According to DFT-r2SCAN, MgAgAs-type ErNiSb has an electron effective mass mn* (density of states) of 2.7 m₀, a conduction-band effective DOS at 300 K of 1.1e+20 cm^-3, an energy separation between the two lowest conduction bands of 2.09 eV, a hole eff. mass of 0.32 m₀, a mdh* of 0.97 m₀ and an effective density of states in the valence band at 300 K of 2.4e+19 cm^-3.
At the r²SCAN+rVV10 shifted to the HSE06 gap level, (NH4)2OsBr6 in I4/mmm shows a calculated optical absorption onset relative to Eg of 1.20 eV, a direct optical absorption onset E_onset at 10 μm⁻¹ of 2.56 eV, an absorption coefficient at 589 nm from direct transitions of 0.76 per μm and a theoretical maximum power conversion efficiency of a 0.5 μm thick solar cell from direct absorption of 9.0 %.